cubic niobium mononitride (Fm$\bar{3}$m), fully relaxed (111)[11$\bar{2}$] shear deformation; DFT (r2SCAN) (remark: in r2SCAN the structure is unstable, or nearly so, even before it's strained); length of the most stretched Nb–N bond at 10.5% shear strain 2.244 Å